Computed values

- V10Si6B (space group P-31m): r2SCAN volume 12.4 Å³ per atom
- Li2B3O4N (space group Cmc2_1): r2SCAN, from the elastic constants longitudinal sound speed of a polycrystal 10.54 km/s, shear sound speed of a polycrystal 6.23 km/s, Debye temperature from the elastic constants 1058 K
- Y2Zn2O5 (space group Pnma): r2SCAN energy of formation -2.78 eV per atom
- MnAlO2 (space group R-3m): r2SCAN energy of formation -2.46 eV per atom
- Mg5TiO6 (space group P-3m1): r2SCAN density 3.90 g/cm³, energy above competing phases 59 meV/atom, cohesive energy 5.41 eV/atom
- YMnCo4 (space group F-43m): r2SCAN energy of formation -0.12 eV per atom
- Cu(SO2)4(AsF6)2 (space group P2_1/c): r2SCAN+rVV10 (remark: the magnetic order is undecided) net moment 0.04 μB per atom
- CuP2O6 (copper(II) metaphosphate) (space group C2/c): r2SCAN largest altermagnetic splitting 0.14 eV, mean altermagnetic splitting 0.023 eV, lead of the best altermagnetic order over the best other 0.0 meV per magnetic atom
- SrNb2O5 (space group Pmmm): r2SCAN energy of formation -2.80 eV per atom
- PtIr2O6 (space group Pnnm): r2SCAN net moment 0.00 μB per atom
- Mn2CrSbS6 (space group Cc): r2SCAN+rVV10 energy of formation -0.77 eV per atom
- SrB2O3(OH)2 (space group P2_1/c): r2SCAN+rVV10 energy of formation -2.39 eV per atom
- KCoO2 (space group Pna2_1): r2SCAN+U density 3.54 g/cm³, energy above competing phases 25 meV/atom [experimental value: KCoO2 (tetragonal, P4/nmm): density 3.65 g/cm³ (powder, directly measured, not X-ray density)]
- FePtSi2 (space group Pmc21), double counting: fixed, bands: pbesol, kelvin: 600: PBEsol+DMFT at 600 K with a fixed double counting, paramagnetic paramagnet's gap by DMFT 0.0 eV, paramagnet's largest lasting local moment along one axis by DMFT 0.30 μB, largest instantaneous local moment along one axis by DMFT 1.65 μB
- AlRhS3 (space group R-3): r2SCAN+rVV10 volume 17.2 Å³ per atom
- MnFeAs2 (space group Pmc21): r2SCAN energy of formation -0.23 eV per atom
- SrPrTc2O5N (space group I222): r2SCAN (remark: 4f moments left out) largest atomic moment 1.16 μB, magnetisation 0.00 T, lead of parallel spins over the best other order -174 meV per magnetic atom
- Hf3S5 (space group P2_1): r2SCAN+rVV10 volume 20.7 Å³ per atom
- W3Mn2C (space group P4_132), double counting: fixed, bands: r2scan, kelvin: 600: r2SCAN+DMFT at 600 K with a fixed double counting, paramagnetic paramagnet's gap by DMFT 0.0 eV, lasting local moment by DMFT 1.27 μB, instantaneous local moment by DMFT 2.43 μB
- LiFeSe2 (space group Cm): r2SCAN+rVV10 volume 22.7 Å³ per atom
- Ti2RuO7 (space group P63/mmc): r2SCAN+rVV10 density 4.25 g/cm³, energy above competing phases 298 meV/atom, cohesive energy 5.76 eV/atom
- BSe (boron monoselenide) (space group R-3m): r2SCAN+rVV10 energy of formation -0.23 eV per atom
- Mn2TeCl2 (space group P6_3/mmc): r2SCAN+rVV10 largest atomic moment 4.33 μB, magnetisation 0.00 T, lead of parallel spins over the best other order -101.6 meV per magnetic atom
- La4O5 (space group P-3m1): r2SCAN volume 18.2 Å³ per atom